Calculated properties

| crystal | system | theory | remark | vertical ionization energy from occupied level 43 (counted from the HOMO, degenerate levels as one) [eV] | vertical ionization energy from occupied level 44 (counted from the HOMO, degenerate levels as one) [eV] | vertical ionization energy from occupied level 45 (counted from the HOMO, degenerate levels as one) [eV] | vertical ionization energy from occupied level 46 (counted from the HOMO, degenerate levels as one) [eV] | vertical ionization energy from occupied level 47 (counted from the HOMO, degenerate levels as one) [eV] |
|---|---|---|---|---|---|---|---|---|
| gaseous CoCl2(tmeda) | name: dichloro(tetramethylethylenediamine)cobalt | G0W0@ωB97X-D3(BJ)//ωB97X-D3(BJ) | not checked against measurements | 23.6 | 23.7 | 25.2 | 29.5 | 30.0 |